Calculated properties

[RPBE//rev-vdW-DF2] reaction Rh(hfac)(CO)2* → Rh(CO)2* + hfac* on Rh(211) precovered with 5.6 CO per nm², 1.78 nm² cell, hfac: hexafluoroacetylacetonate (remark: the barrier may be too high, as the path starts above the reactants' lowest state; DFT didn't follow the whole path; it binds differently on the clean surface; the clean surface's value is doubtful): transition-state energy relative to that on the clean surface, both referenced to the gas phase = 3.40 eV
[optB88-vdW//rev-vdW-DF2] the reaction Si2H6* → SiH3SiH2* + H* on Si-terminated NbSi2(10-12) precovered with 6.5 Br per nm², 1.53 nm² cell (remark: the same calculation in rev-vdW-DF2 missed its lab check on clean surfaces' barriers; the saddle has no imaginary mode on a rigid slab; the surface itself rearranges; DFT didn't follow the whole path; it binds differently on the clean surface): transition-state energy relative to that on the clean surface, both referenced to the gas phase = 1.17 eV
[optB88-vdW//rev-vdW-DF2] dissociation of adsorbed CH3CH2I into adsorbed CH3CHI and H on the Ir(111) surface precovered with 1.9 MeCp ligands per nm², in-plane cell area 1.61 nm² (remark: the same calculation in rev-vdW-DF2 missed its lab check on clean surfaces' barriers; the barrier may be too high, as the path starts above the reactants' lowest state; the clean surface's cell may differ in width): transition-state energy relative to that on the clean surface, both referenced to the gas phase = 0.40 eV
[rev-vdW-DF2] the reaction SiH4* + Cl* → SiH3* + HCl* on Si-terminated tetragonal WSi2(112) precovered with 8.0 Cl per nm², 1.24 nm² cell (remark: this method missed its lab check on clean surfaces' barriers; the layer has a lower arrangement that the search missed; the barrier may be too high, as the path starts above the reactants' lowest state; the surface itself rearranges; the layer rearranges into a higher form than its reference, and a lower one may exist; may include a further rebuilding of the surface): transition-state energy relative to that on the clean surface, both referenced to the gas phase = 1.34 eV
[optB88-vdW//rev-vdW-DF2] reaction Ru(Me-amd)2(CO)2* → Ru(CH3NC(CH3)NCH2)(Me-amd)(CO)2* + H* on Ru(0001) precovered with 5.7 CO per nm², 1.59 nm² cell, Me-amd: N,N'-dimethylacetamidinate (remark: the same calculation in rev-vdW-DF2 missed its lab check on clean surfaces' barriers; the clean surface was searched harder than the layer): transition-state energy relative to that on the clean surface, both referenced to the gas phase = 0.49 eV
[RPBE//rev-vdW-DF2] decomposition of Si3H8* to SiH3SiH2SiH2* + H* over Co/Si-terminated CoSi(100) in the presence of preadsorbed atomic chlorine (8.5 atoms/nm²), in-plane cell area 1.17 nm² (remark: the surface itself rearranges; the layer rearranges into a higher form than its reference, and a lower one may exist; it binds differently on the clean surface; the clean surface's value is doubtful): transition-state energy relative to that on the clean surface, both referenced to the gas phase = 3.98 eV
[RPBE//rev-vdW-DF2] dissociation of Si3H8* into SiH3SiH2SiH2* and H* on the Si-terminated C54 TiSi2(111) surface precovered with 8.8 Br atoms/nm², in-plane cell area 1.36 nm² (remark: the layer has a lower arrangement that the search missed; the surface itself rearranges; counts from the reactant's rearranged layer; the top may be too high, as its layer is in a higher form than the reactant's; the search may have missed a lower arrangement of the layer; may include a further rebuilding of the surface; the layer is metastable; it binds differently on the clean surface): transition-state energy relative to that on the clean surface, both referenced to the gas phase = 2.84 eV
[rev-vdW-DF2] reaction Mo(CH2CHCH2)Cp(CO)2* + O* → Mo(CH2CHCH2)Cp(CO)* + CO2* on Mo(321) precovered with 10.8 O per nm², in-plane cell area 1.67 nm² (remark: this method missed its lab check on clean surfaces' barriers; the barrier may be far too high, as the path may not begin at the reactant's lowest pose; the layer rearranges into a higher form than its reference, and a lower one may exist; the clean surface was searched harder than the layer; only an estimate, as no saddle converged; it binds differently on the clean surface; the clean surface's cell may differ in width): transition-state energy relative to that on the clean surface, both referenced to the gas phase = 5.60 eV
[optB88-vdW//rev-vdW-DF2] cleavage of Si3H8* into SiH3SiH2SiH2* and H* on CsCl-structured RuSi(110) with Ru/Si termination and 14.4 preadsorbed Si per nm², in-plane cell area 0.97 nm² (remark: the same calculation in rev-vdW-DF2 missed its lab check on clean surfaces' barriers; the clean surface was searched harder than the layer; it binds differently on the clean surface): transition-state energy relative to that on the clean surface, both referenced to the gas phase = 2.95 eV
[rev-vdW-DF2] the reaction IrF* → Ir* + F* on Si-terminated IrSi(011) (axes b < a < c) precovered with 5.1 F per nm², 1.57 nm² cell (remark: this method missed its lab check on clean surfaces' barriers; the surface itself rearranges; the clean surface's value is doubtful): transition-state energy relative to that on the clean surface, both referenced to the gas phase = 0.33 eV
[optB88-vdW//rev-vdW-DF2] cleavage of SiH3Cl* into SiH2Cl* and H* on the (111) face of Ni/Si-terminated NiSi predosed with 1.9 Me-amd per square nanometre, 1.54 nm² cell, Me-amd: N,N'-dimethylacetamidinate (remark: the same calculation in rev-vdW-DF2 missed its lab check on clean surfaces' barriers; the layer rearranges into a higher form than its reference, and a lower one may exist; the search may have missed a lower arrangement of the layer; the barrier may be too low, as DFT didn't follow the whole path; getting through the layer probably has a higher barrier; the clean surface's cell may differ in width; the clean surface's value is doubtful; it binds differently on the clean surface): transition-state energy relative to that on the clean surface, both referenced to the gas phase = -0.15 eV
[RPBE//rev-vdW-DF2] reaction Co(acac)2* → Co(CH3C(O)CHC(CH2)O)(acac)* + H* on Si-terminated CoSi2(111) precovered with 4.0 CH3 per nm², 1.49 nm² cell, acac: acetylacetonate (remark: the surface itself rearranges; it binds differently on the clean surface): transition-state energy relative to that on the clean surface, both referenced to the gas phase = 0.87 eV
[rev-vdW-DF2] SiH2CH3–H bond-breaking step SiH3CH3* → SiH2CH3* + H* on Si-terminated Mo3Si(110) with 7.4 CH3 nm⁻² preadsorbed, in-plane cell area 1.35 nm² (remark: this method missed its lab check on clean surfaces' barriers; the layer has a lower arrangement that the search missed; the layer rearranges into a higher form than its reference, and a lower one may exist): transition-state energy relative to that on the clean surface, both referenced to the gas phase = 1.06 eV